Simulation summary

When cubic Y4C3 (#220) is calculated with DFT-r2SCAN, the bulk modulus is 82 GPa.